Compound, Symmetry, Case, Functional, Remark, Result
H-terminated Si(100)-(2×1) (one H per dimer atom), -, "gain peak (mostly the C-H stretch of CH2 bonded to C and N) in the infrared difference spectrum (after less before, reacting groups only, field normal to the surface, 20 cm-1 line width) of the step Si-H* + Hf(NEtMe)4 → Si-Hf(NEtMe)3* + HNEtMe, 1.2 nm² cell", r2SCAN+rVV10, the product may have lower forms, harmonic frequency ω 2949 cm⁻¹
zinc-blende GaAs, F-43m, "Be on Ga's site next to a vacancy of Ga, charge -1, Cs symmetry, local vibrational mode: the 3rd highest of 3", HSE06 at r2SCAN's lattice, the ground state's spin is unsure, harmonic frequency calculated in the 64-atom host supercell with one k-point 446 cm⁻¹
bare Ru(0001), -, "band of the Si-C stretch of CH3 bonded to Si (one mode per cell) at the reacting site before the step SiMe3* → SiMe2* + Me* (earlier: SiMe3(NMe2) dissociates at its bond to NMe2), 1.0 nm² cell", r2SCAN+rVV10, such values missed their lab check in r2SCAN+rVV10, harmonic frequency ω 661 cm⁻¹
aluminium arsenide, -, "V_As–C_As, charge +2, Cs symmetry, local vibrational mode: the highest of 8, mainly a stretch of Al-C", PBEsol at r2SCAN's lattice, the structure may be metastable in r2SCAN, harmonic frequency calculated in the 64-atom host supercell with one k-point 701 cm⁻¹
Ge(100)-(2×1) surface made up of H–Ge–Ge–SH dimers with all SH groups on one side of the row, -, "band of the antisymmetric C-H stretch of CH3 bonded to Si (6 modes per cell) at the reacting site after the step S-H* + SiMe3(NMe2) → S-SiMe3* + HNMe2, 1.3 nm² cell", r2SCAN+rVV10, the product may have lower forms, harmonic vibrational frequency (intensity-weighted average) 3105 cm⁻¹; Morse-estimated fundamental ν_01 2978 cm⁻¹; harmonic frequency ω of the deuterated analog (D for H) 2296 cm⁻¹
a-SiO2 surface at a coverage of 4.1 OH/nm², -, "band of the antisymmetric Si-C stretch of CH3 bonded to Si (mixed with the skeletal bend at Si bonded to two C and two O; rock of CH3 bonded to Si; one mode per cell) at the reacting site after the step O-H* + SiMe3(OEt) → O-SiMe2(OEt)* + CH4, 1.5 nm² cell", DFT-PBEsol, "such values missed their lab check in r2SCAN+rVV10; one small patch, and a learned potential made the glass; the product may have lower forms", harmonic frequency ω 802 cm⁻¹
aminated monoclinic HfO2(001) with 3.8 bridging NH2 and 3.8 bridging OH per nm², -, "band of the bend of OH bonded to two Hf and Mo (the lower in wavenumber of 2 such; 2 modes per cell) at the reacting site after the step N-H* + MoO2Cl2 → N-MoO2Cl* + HCl, 1.1 nm² cell", DFT-PBEsol, "such values missed their lab check in r2SCAN+rVV10; the product may have lower forms; less sure, as it couples to atoms that were held", harmonic vibrational frequency (intensity-weighted average) 579 cm⁻¹
uncovered (111) face of iridium, -, "band of the Ir-C stretch of CH3 bonded to Ir (one mode per cell) at the reacting site after the step GaMe3 → GaMe2* + Me*, 1.0 nm² cell", r2SCAN+rVV10, such values missed their lab check in r2SCAN+rVV10; the product may have lower forms, harmonic frequency ω 501 cm⁻¹; harmonic frequency ω of the deuterated analog (D for H) 464 cm⁻¹
a-InGaZnO4 surface at a coverage of 6.9 OH/nm², -, "band of the bend of OH bonded to Ga (mixed with the bend of OH bonded to two Zn; one mode per cell) at the reacting site before the step O-SiH2(NEt2)* + H2O → O-SiH2(OH)* + HNEt2 (earlier: SiH2(NEt2)2 binds at O-H and loses NEt2 as HNEt2), 1.2 nm² cell", DFT-PBEsol, "such values missed their lab check in r2SCAN+rVV10; one small patch, and a learned potential made the glass", harmonic frequency ω 830 cm⁻¹
gallium mononitride, -, "F_i–Zn_Ga, charge -1, Cs symmetry, local vibrational mode: the highest of 6, mostly of atoms other than the defect's F", DFT-r2SCAN, may lie within the host's longitudinal optical band, harmonic frequency ω 773 cm⁻¹
"NH2/NH-terminated β-Si3N4(0001) (6.0 NH2 nm⁻², 6.0 NH nm⁻²)", -, "band of the C-H stretch of CH2 bonded to two C (the higher in wavenumber of 2 such; one mode per cell) at the reacting site after the step Ru(chd)(CO)3 → Ru(chd)(CO)2* + CO (chd = 1,3-cyclohexadiene), 1.5 nm² cell", DFT-PBEsol, such values missed their lab check in r2SCAN+rVV10; the product may have lower forms, harmonic frequency ω 2961 cm⁻¹
clean (-111) facet of m-ZrO2, -, "band of the rock of CH3 bonded to Si (mixed with the antisymmetric Si-C stretch of CH3 bonded to Si; the lower in wavenumber of 2 such; 2 modes per cell) at the reacting site after the step SiMe3(NMe2) → SiMe3* + NMe2*, 1.3 nm² cell", DFT-PBEsol, such values missed their lab check in r2SCAN+rVV10; the product may have lower forms, harmonic vibrational frequency (intensity-weighted average) 730 cm⁻¹
cubic yttrium sesquioxide, -, "point defect O_i, charge +1, C1 symmetry, local vibrational mode: the only one, mainly a stretch of O-O", DFT-r2SCAN, "its lab check passed, but had no case like this", harmonic frequency ω 1056 cm⁻¹; harmonic vibrational frequency with ¹⁸O substituted for ¹⁶O at the defect O atom 1027 cm⁻¹; harmonic LVM frequency (¹⁸O instead of ¹⁶O on one atom 1.35 Å away from the defect oxygen) 1027 cm⁻¹
uncovered (110) face of molybdenum, -, "band of the symmetric Mo-C stretch of CH2 bonded to two Mo and O (mixed with the skeletal bend at O bonded to C and two Mo; skeletal bend at Mo bonded to C and 10 Mo; one mode per cell) at the reacting site after the step OMe* → H2C=O* + H* (earlier: OMe is adsorbed alone), 1.1 nm² cell", rev-vdW-DF2, such values missed their lab check in r2SCAN+rVV10; the product may have lower forms, harmonic frequency ω 425 cm⁻¹
hexagonal La2O3, P-3m1, "N on O's site next to Zr on La's site, charge +3, at a 4-fold site of O, C1 symmetry, local vibrational mode: the only one found about its light atoms, mainly a stretch of O-N", DFT-r2SCAN, "its lab check passed, but had no case like this", harmonic frequency ω 1076 cm⁻¹; harmonic vibrational frequency with the defect's ¹⁴N replaced by ¹⁵N 1056 cm⁻¹; harmonic wavenumber after ¹⁶O → ¹⁸O isotopic substitution of one oxygen atom 1.37 Å from the defect's nitrogen 1048 cm⁻¹
alpha-quartz germanium(IV) oxide, -, "H_i–Hf_Ge, charge +1, C1 symmetry, local vibrational mode: the 2nd highest of 3, a bend or wag of H across its bond to O", HSE06 at r2SCAN's lattice, -, harmonic frequency ω 1286 cm⁻¹